crystal  space group  system  functional  remark  result
GaNV2  P63/mmc, #194  -  DFT (r2SCAN)  -  density 6.59 g/cm³; energy above competing phases -6 meV/atom; cohesive energy 5.09 eV/atom; states at Fermi level 0.68 per eV per atom
Ta3Ni7  C2/m  (102) surface, no spin  r2SCAN+rVV10  -  surface energy 3.2 J/m2
As2NbNi  Pnma, #62  -  G0W0 from r2SCAN  -  lifetime of electrons at 2 eV by G0W0 8.2 fs; inelastic mean free path of electrons at 2 eV by G0W0 2.25 nm; inelastic mean free path of electrons at 5 eV by G0W0 0.6 nm; lifetime of holes at 2 eV by G0W0 6.2 fs; inelastic mean free path of holes at 2 eV by G0W0 0.7 nm
C3Fe17Tm2  R-3m, #166  -  DFT (r2SCAN)  4f moments left out  magnetic moment 1.9 μB/atom